compound, case, theory, remark, isotropic ²⁹Si hyperfine parameter A_iso [MHz], anisotropic part b of the silicon-29 hyperfine interaction (where A∥ = a + 2b) [MHz]
Si, "nearest-neighbor Sn_Si–N_i pair, charge 0, spin 1/2, about Cs symmetry, nucleus: Si with 3 Si at 2.34 to 2.37 Å and 1 Sn at 2.64 Å, 5.77 Å from the atom with the most spin", DD-PBE0 on HSE06 geometries, sensitive to the k-mesh; the isotropic part lacks core polarization, -89.3, -8.23